First-principles data

W4Se5Te3 (space group P3m1), Nb substituting for W (site 2 of 4), 1 in 12; PBE+D3(BJ); substitution energy: -0.97 eV
rhombohedral VSiC$_2$ (space group R3m), Sc$_{\mathrm{V}}$ defect, substitution level 1/7; GGA-PBE (remark: doubtful: it includes the strain energy of another functional's geometry); substitution energy: -0.63 eV
cubic TaV$_4$Cr (space group F-43m), Zr$_{\mathrm{Ta}}$ defect, substitution level 1/4; GGA-PBE; substitution energy: 0.64 eV
cubic Mg$_3$ZnO$_4$ (space group Pm-3m), S$_{\mathrm{O}}$ defect (next to 6 Mg), substitution level 1/16; PBE+D3 (remark: doubtful: it includes the strain energy of another functional's geometry); substitution energy: 4.60 eV
rhombohedral La$_2$TiBiO$_6$ (space group R3), Sn$_{\mathrm{Ti}}$ defect, substitution level 1/4; r²SCAN (remark: doubtful: it includes the strain energy of another functional's geometry); substitution energy: 4.80 eV
tetragonal zirconia, Y$_{\mathrm{Zr}}$ defect, substitution level 1/8; GGA-PBEsol; substitution energy: 2.18 eV
Cd2ZnTe3 (space group Cm), In substituting for Zn, 1 in 5; GGA-PBEsol; substitution energy: 0.97 eV
monoclinic SnGe$_2$SeTe$_2$ (space group Cm), Bi$_{\mathrm{Te}}$ defect (site 1 of 2), substitution level 1/8; PET-OMat-S (machine-learned potential); substitution energy: 0.96 eV